Q: What does HSE06 give for K2IBr3 [C2/m] (remark: doubtful: it includes the strain energy of another functional's geometry)?
A: The energy of formation is -1.34 eV per atom.

Task: estimate the HSE06 result for BaSrO2 [Cmmm].
Answer: energy of formation -2.60 eV per atom

Q: What does r2SCAN give for Ir4Co6NiPtAl4 [Fmmm] (remark: doubtful)?
A: The energy of formation is -0.35 eV per atom.

Task: estimate the SevenNet-l3i5+D3(BJ) (machine-learned potential) result for Ca8BiAs3O2 [Amm2].
Answer: energy of formation -1.73 eV per atom